DFT results

| formula | system | functional | remark | result |
|---|---|---|---|---|
| Si(100)(2×1) with two Cl atoms per dimer (one on each Si) | etch step (*Si)2(*SiCl)SnCl + Cl2(g) → (*Si)2SnCl2 + *SiCl2 (Cl2 breaking the Sn-Si dimer bond; Sn in place of the reacting Si atom), simulation box with 1.18 nm² in-plane area | HSE06-D3(BJ)//r²SCAN+rVV10 | its k-points omit Γ, so the gap may be too wide | calculated E_gap (thin slab, incl. surface states, before reaction) 1.92 eV; pre-reaction highest occupied energy level of the slab with respect to vacuum -6.58 eV; slab LUMO energy vs. vacuum before the reaction step -4.66 eV |
| clean Si(001)-2×1, strained by +1.5% in its plane | neutral C atom on Si's site, simulation box cross-sectional area: 2.44 nm2 | r²SCAN+rVV10 | its k-points omit Γ, so the gap may be too wide | calculated gap of the thin slab with its surface states with C in the second atomic layer 0.38 eV |
| Ge(100)-(2×1), with one Br on each dimer atom | etch step (*Ge)2(*GeBr)GeBr + NH3(g) → (*Ge)2(*GeBr)Ge(NH2) + HBr(g) (NH3 replacing Br), 1.28 nm² cell | HSE06-D3(BJ)//r²SCAN+rVV10 | its k-points omit Γ, so the gap may be too wide | calculated E_gap (thin slab, incl. surface states, before reaction) 1.63 eV; pre-reaction highest occupied energy level of the slab with respect to vacuum -6.29 eV; slab LUMO energy vs. vacuum before the reaction step -4.66 eV; calculated gap between the highest occupied and lowest unoccupied levels of the thin slab, surface states included, after the step and loss of any gaseous product 1.66 eV; highest occupied eigenvalue of the reacted slab, referenced to the vacuum level, with no gas-phase products present -6.13 eV; E_LUMO of the reacted slab (E_vac = 0, any gas product removed) -4.47 eV |
| hydroxylated α-cristobalite SiO2(101) (single silanols, 4.9 OH/nm²) | reaction O-WF5* + Me2NNH2 → O-WF4(NHNMe2)* + HF (co-reactant's ligand exchange; following O-H* + WF6 → O-WF5* + HF; the grafted W is bonded to one O of the surface), simulation box cross-sectional area: 1.63 nm2 | HSE06-D3(BJ)//r²SCAN+rVV10 | - | calculated energy gap of the unreacted thin slab including surface states 4.51 eV; vacuum-aligned highest occupied eigenvalue of the initial slab -9.41 eV; energy of the slab's lowest unoccupied state relative to the vacuum level before reaction -4.90 eV; calculated thin-slab band gap including surface states at the transition state 4.19 eV; calculated E_gap (thin slab, incl. surface states, after reaction, any gas product removed) 4.22 eV; position of the slab's highest filled level on the vacuum scale following the reaction and release of any volatile product -7.98 eV |
| a-InGaZnO4 slab with a surface OH concentration of 6.9 per nm² | reaction O-H* + HfCp(NMe2)3 → O-Hf(C5H5)(NMe2)2* + HNMe2 (first ligand exchange), simulation box cross-sectional area: 1.16 nm2 | r²SCAN+rVV10 | one patch of a glass that a learned potential made | calculated E_gap (thin slab, incl. surface states, after reaction, any gas product removed) 1.30 eV |
| amorphous Si3N4 surface terminated with 4.3 NH2 and 4.3 NH per nm² | etch step (*N)2(*NH)Si(NH2) + HF(g) → (*N)(*NH)SiF(NH2) + *NH (HF breaking the Si-N back bond (to *N)), Si site, reactant r(Si-N) = 1.71, 1.71, 1.81, 1.85 Å, rupture of the 1.85 Å bond, A_cell = 1.16 nm² | HSE06-D3(BJ)//r²SCAN+rVV10 | one patch of a glass that a learned potential made; one site of one small amorphous model; the surface is metastable, as it has a lower form | calculated E_gap (thin slab, incl. surface states, before reaction) 4.34 eV; pre-reaction highest occupied energy level of the slab with respect to vacuum -5.17 eV; slab LUMO energy vs. vacuum before the reaction step -0.83 eV |
| Si0.5Ge0.5(100)-(2×1), with one Cl on each dimer atom | etch step (*Ge)GeCl3 + *Si-Cl → *Ge-*Si + GeCl4(g), where the two that stay were already bonded before the step (GeCl4 leaving, with a neighbour's Cl; once the site has reacted with 2 HCl), at the Ge that starts bonded to Cl at 2.15, Cl at 2.15, Cl at 2.16 and Ge at 2.49 Å, whose 2.49 Å bond breaks, 1.22 nm² cell | HSE06-D3(BJ)//r²SCAN+rVV10 | includes the strain of a crowded layer; its electronic state is in doubt; its k-points omit Γ, so the gap may be too wide; one random arrangement of the alloy | calculated band gap of the thin slab at the transition state, including surface states 0.53 eV |
| amorphous Si2N2O with 1.7 × 10¹⁴ NH2/cm², 3.4 × 10¹⁴ OH/cm² and 3.4 × 10¹⁴ NH/cm² | etch step (*NH)(*O)Si(OH)2 + H2O(g) → (*O)Si(OH)3 + *NH2 (H2O breaking the Si-N back bond; once the site has reacted with 1 H2O), Si center with bond distances of 1.62, 1.63 and 1.66 Å to O and 1.71 Å to N before reaction, 1.71 Å bond cleaved, 1.18 nm² simulation cell | r²SCAN+rVV10 | its edge-sharing tetrahedra may be unusually reactive; one patch of a glass that a learned potential made; one site of one small amorphous model; the surface is metastable, as it has a lower form | calculated bandgap of the thin slab with surface states in the adsorbed-product configuration 4.40 eV |
| clean (110)-oriented AlAs surface | reaction H2S(g) → SH* + H* (dissociative adsorption; SH goes to the Al atom and H to the As atom) at two bonded surface atoms (bare Al and bare As), simulation box cross-sectional area: 1.36 nm2 | HSE06-D3(BJ)//r²SCAN+rVV10 | its k-points omit Γ, so the gap may be too wide | calculated energy gap of the unreacted thin slab including surface states 2.20 eV; vacuum-aligned highest occupied eigenvalue of the initial slab -6.00 eV; energy of the slab's lowest unoccupied state relative to the vacuum level before reaction -3.80 eV; calculated thin-slab band gap including surface states at the transition state 2.26 eV; calculated post-reaction bandgap of the thin slab with surface states included and the products still adsorbed 2.27 eV |
| bare GaAs(110) | etch step *GaBr + HBr(g) → *GaBr-Br + H (on 1 As), where Br is shared with Ga (HBr splitting its H-Br bond; once the site has reacted with 1 HBr), 1.35 nm² cell | HSE06-D3(BJ)//r²SCAN+rVV10 | its k-points omit Γ, so the gap may be too wide; the molecule first splits at other atoms; the saddle covers only a later part of the step | calculated band gap of the thin slab at the transition state, including surface states 2.03 eV |
| clean AlN(10-10) | reaction Zn(C2H5)2(g) → ZnC2H5* + C2H5* (dissociative adsorption; ZnC2H5 goes to the N atom and C2H5 to the Al atom) at two bonded surface atoms (bare Al and bare N), 1.23 nm² cell | HSE06-D3(BJ)//r²SCAN+rVV10 | its k-points omit Γ, so the gap may be too wide | calculated energy gap of the unreacted thin slab including surface states 4.16 eV; vacuum-aligned highest occupied eigenvalue of the initial slab -6.32 eV; energy of the slab's lowest unoccupied state relative to the vacuum level before reaction -2.16 eV; calculated post-reaction bandgap of the thin slab with surface states included and the products still adsorbed 3.97 eV |
| bare (110) surface of In0.5Ga0.5As | etch step CH3F(g) → CH3 (on 1 As) + F (on 1 Ga) (CH3F breaking its C-F bond), simulation box with 1.46 nm² in-plane area | HSE06-D3(BJ)//r²SCAN+rVV10 | its k-points omit Γ, so the gap may be too wide; the alloy is an ordered stand-in | calculated E_gap (thin slab, incl. surface states, before reaction) 1.97 eV; pre-reaction highest occupied energy level of the slab with respect to vacuum -5.54 eV; slab LUMO energy vs. vacuum before the reaction step -3.56 eV; calculated band gap of the thin slab at the transition state, including surface states 1.99 eV; calculated bandgap of the thin slab with surface states in the adsorbed-product configuration 2.00 eV |
| clean 2×2-reconstructed AlN(0001) with aluminum adatoms | neutral As atom on N's site, simulation box cross-sectional area: 1.00 nm2 | r²SCAN+rVV10 | includes a rearrangement of the surface; its k-points omit Γ, so the gap may be too wide | calculated slab HOMO–LUMO gap, As in the 6th layer 1.47 eV |
| a-Ta2O5 slab with a surface OH concentration of 4.7 per nm² | reaction O-TaCl4* + H2O → O-TaCl3(OH)* + HCl (co-reactant's ligand exchange; following O-H* + TaCl5 → O-TaCl4* + HCl; the grafted Ta is bonded to one O of the surface; one surface proton has also moved), simulation box cross-sectional area: 1.27 nm2 | HSE06-D3(BJ)//r²SCAN+rVV10 | one patch of a glass that a learned potential made; the reference surface relaxed to a lower form | calculated energy gap of the unreacted thin slab including surface states 4.50 eV; vacuum-aligned highest occupied eigenvalue of the initial slab -8.49 eV; energy of the slab's lowest unoccupied state relative to the vacuum level before reaction -3.99 eV; calculated E_gap (thin slab, incl. surface states, after reaction, any gas product removed) 4.79 eV; position of the slab's highest filled level on the vacuum scale following the reaction and release of any volatile product -7.97 eV; post-reaction slab LUMO (vs. vacuum, any volatile product removed) -3.18 eV |
| wurtzite ZnO(10-10), fluorinated, F coverage 11.9 nm⁻² | etch step *ZnF + HF(g) → *ZnF-F + H (on 1 O), where F is shared with Zn and Zn (HF splitting its H-F bond), initial-state d(Zn–O) = 1.88, 1.93, 1.99 Å, d(Zn–F) = 2.05 Å, 1.34 nm² surface cell | r²SCAN+rVV10 | the surface is metastable, as it has a lower form | calculated E_gap (thin slab, incl. surface states, before reaction) 1.75 eV; calculated bandgap of the thin slab with surface states in the adsorbed-product configuration 1.69 eV |
| hydroxylated monoclinic-phase ZrO2(001) at 7.5 bridging OH per nm² | reaction O-Ta(NMe2)4* + H2O → O-Ta(NMe2)3(OH)* + HNMe2 (co-reactant's ligand exchange; following O-H* + Ta(NMe2)5 → O-Ta(NMe2)4* + HNMe2; the grafted Ta is bonded to two O of the surface), simulation box cross-sectional area: 1.07 nm2 | HSE06-D3(BJ)//r²SCAN+rVV10 | - | calculated energy gap of the unreacted thin slab including surface states 3.59 eV; vacuum-aligned highest occupied eigenvalue of the initial slab -5.26 eV; energy of the slab's lowest unoccupied state relative to the vacuum level before reaction -1.68 eV |